Simulation summary

Formula & Symmetry & Method & Remark & Energy of mixing from FeCo2Ni2 and FeCo2Pd2 in the R3m structure [meV/atom] \\
\hline
monoclinic Pd2Ni4Co6Fe3 & Cm & DFT-r2SCAN & doubtful: it includes the strain energy of another functional's geometry & 16.04 \\